V3Cr2Al2 (space group R-3m), neutral Al on the vanadium site (Al_V) (next to 6 Al, 4 Cr and 4 V), 28-atom host supercell; GAM (remark: doubtful); density of states within about 0.4 eV of the Fermi level: 0.724 states/eV per atom; spin polarisation near the Fermi level: 0.05 %; net spin moment of the cell: 6.358 μB; largest spin moment on one atom: 2.063 μB